First-principles data

ScF3(100) at its fivefold site, reaction Sc(CH3)3* → Sc vacancy + Sc(CH3)3(g) at a top Sc atom (originally bonded to 5 F), 1.62 nm² cell | ωB97M-V//r²SCAN+rVV10 (remark: not checked against measurements; the vacancy's form may be peculiar to r2SCAN+rVV10) | E_des of the etch product 4.48 eV
anatase-structured TiO2, (001) film clamped to the lattice of SrVO3, space group I41/amd, the ideal anatase cell's axes a ≤ b, single domain at 0 K and fixed strain | LDA (remark: the same calculation in r2SCAN+rVV10 missed its lab check) | Tr(ε_static)/3 52.6 | out-of-plane static dielectric constant 27.2 | static dielectric constant along a 65.3 | static relative permittivity along the b axis 65.3 | εc(0) 27.2
bare, unpassivated (110) RuAl, C atom (bonded to 3 H and N, and to Ru of the surface; one of 2 alike) of intact adsorbed Sn(NMe2)4, at a coverage of 1.00/nm² | PBEsol ΔSCF on r²SCAN+rVV10 geometries (remark: not checked against measurements; partly dissociated, with a bond stretched by over 18%; at best metastable, as a reacted form is lower) | C 1s binding energy shift with respect to C bound to 3 H and one N in gas-phase TDMASn after adding the work function of the adsorbate-free surface -0.91 eV
the gas-phase dissociation GeBr3 → GeBr2 + Br | r²SCAN-D4//ωB97X-D3(BJ) (remark: not checked against measurements) | D_0 1.70 eV